Calculated properties

PBEsol ΔSCF on r2SCAN+rVV10 geometries run on hydroxylated m-HfO2(-111) with terminal and bridging OH coverages of 2.3 and 2.3 nm⁻², surface Hf atom (bonded to 6 O, and to O of the adsorbate; 1.8 Å below the adsorbate-free surface's top heavy atom) beside the adsorbed product of the step O-SiH2(NEt2)* + H2O → O-SiH2(OH)* + HNEt2 (earlier: SiH2(NEt2)2 binds at O-H and loses NEt2 as HNEt2), 0.76 nm⁻² coverage (remark: its lab check passed, but had no case like this; its calibration, in a metal, may not carry over; the product may have lower forms; less sure for a transition metal in a compound) finished: binding energy Eb of the hafnium 4f7/2 level with respect to the vacuum level of the surface without adsorbates (calibrated to one measured line) = 21.12 eV
r2SCAN ΔSCF on r2SCAN+rVV10 geometries run on hydroxylated monoclinic ZrO2 (001) facet with 7.5 μ-OH groups per nm², Hf atom (in C7H12HfNO; bonded to O, N and 5 C, and to 3 O of the surface) of the adsorbed product of the step O-Hf(C5H5)(NMe2)2* + H2O → O-Hf(C5H5)(NMe2)(OH)* + HNMe2 (earlier: HfCp(NMe2)3 binds at O-H and loses NMe2 as HNMe2), 0.93 nm⁻² coverage (remark: its lab check passed, but had no case like this; its calibration, in a metal, may not carry over; the product may have lower forms; less sure for a transition metal in a compound) finished: binding energy Eb of the hafnium 4f7/2 level with respect to the vacuum level of the surface without adsorbates (calibrated to one measured line) = 21.47 eV